- tetragonal Zn2AgMg3 in P4/mmm: r2SCAN+D3(BJ)+SOC volume 17.1 Å³/atom